Calculated properties

Nb3W [R-3m], neutral W vacancy, 32-atom cell by OFR2 => D(E) averaged from about 0.4 eV below to about 0.4 eV above EF 1.142 states/eV per atom
Au13Cu2 [P-1], In substitutional on Au (site 6 of 7), 1 in 26 by HSE06 => D(E) averaged from about 0.4 eV below to about 0.4 eV above EF 0.221 states/eV per atom
Y2RhPt5 [Pbam], neutral antisite Pt on the Rh sublattice, 32-atom cell by HSE03 => D(E) averaged from about 0.4 eV below to about 0.4 eV above EF 0.644 states/eV per atom
Cr6AlP [Pm-3], neutral Al vacancy, 32-atom cell by PBEsol => D(E) averaged from about 0.4 eV below to about 0.4 eV above EF 0.682 states/eV per atom
ZrTiTe4 [P2/m], Fe substitutional on Ti, 1 in 4 by rVV10 => D(E) averaged from about 0.4 eV below to about 0.4 eV above EF 0.551 states/eV per atom, spin polarisation near the Fermi level -12.22 %, M_tot per cell 1.453 μB, max. atomic spin moment ms 1.793 μB
HfSnPt2Se8 [C2/m], neutral antisite Hf on the Pt sublattice, 24-atom cell by OFR2 => D(E) averaged from about 0.4 eV below to about 0.4 eV above EF 0.212 states/eV per atom
TiAl2 [I41/amd], Ge substitutional on Al (next to 6 Al and 6 Ti), 1 in 16 by PBEsol => D(E) averaged from about 0.4 eV below to about 0.4 eV above EF 0.476 states/eV per atom
Mg2Ag5Cu [Pbam], Au substitutional on Mg, 1 in 8 by optB86b-vdW => D(E) averaged from about 0.4 eV below to about 0.4 eV above EF 0.282 states/eV per atom
Li8Pb3 [C2/m] by r2SCAN+rVV10+SOC => D(E) averaged from about 0.4 eV below to about 0.4 eV above EF 0.202 states/eV per atom
Ti6IrBi [Pm-3] by PBEsol => D(E) averaged from about 0.4 eV below to about 0.4 eV above EF 1.175 states/eV per atom
MoCS [Cmc21], Cl substitutional on S, 1 in 12 by PBEsol => D(E) averaged from about 0.4 eV below to about 0.4 eV above EF 0.239 states/eV per atom
A15 triniobium germanide, vanadium substitutional on Ge, 1 in 8 by PBEsol => D(E) averaged from about 0.4 eV below to about 0.4 eV above EF 0.996 states/eV per atom
TiVRh2 [P4/mmm] by LDA => D(E) averaged from about 0.4 eV below to about 0.4 eV above EF 1.295 states/eV per atom
Sr2Mg5Si3 [P4mm], neutral Si vacancy (site 2 of 3), 30-atom cell by PBEsol => D(E) averaged from about 0.4 eV below to about 0.4 eV above EF 0.300 states/eV per atom
Ni2CuAgSn2 [Amm2] by PBEsol => D(E) averaged from about 0.4 eV below to about 0.4 eV above EF 0.510 states/eV per atom
Pt7Ag5 [C2/m] by HSE06 => D(E) averaged from about 0.4 eV below to about 0.4 eV above EF 0.449 states/eV per atom
Ba8ZnGa2 [C2/m] by HSEsol => D(E) averaged from about 0.4 eV below to about 0.4 eV above EF 0.769 states/eV per atom
Ca3WN3 [P63/m], O substitutional on N, 1 in 12 by PBEsol => D(E) averaged from about 0.4 eV below to about 0.4 eV above EF 0.542 states/eV per atom
Pt3NiAl2 [C2/m], Ir substitutional on Pt (next to 6 Al, 2 Ni and 4 Pt), 1 in 18 by SOGGA => D(E) averaged from about 0.4 eV below to about 0.4 eV above EF 0.434 states/eV per atom
Rh3Cu2Ag2 [Cmcm] by LDA => D(E) averaged from about 0.4 eV below to about 0.4 eV above EF 0.981 states/eV per atom, max. atomic spin moment ms 0.000 μB
BaZnSn [Cmcm] by vdW-DF3-opt1 => D(E) averaged from about 0.4 eV below to about 0.4 eV above EF 0.397 states/eV per atom
Rh2CoAl4 [P4/mmm], neutral antisite Al on the Co sublattice, 28-atom cell by r2SCAN+rVV10 => D(E) averaged from about 0.4 eV below to about 0.4 eV above EF 0.314 states/eV per atom, spin polarisation near the Fermi level 12.05 %, M_tot per cell 1.74 μB, max. atomic spin moment ms 1.057 μB
zirconium monosulfide (ZrS) [P4/nmm] by HSE06 => D(E) averaged from about 0.4 eV below to about 0.4 eV above EF 0.503 states/eV per atom
BaMg4Ge3 [P4/mmm] by HSE06 => D(E) averaged from about 0.4 eV below to about 0.4 eV above EF 0.112 states/eV per atom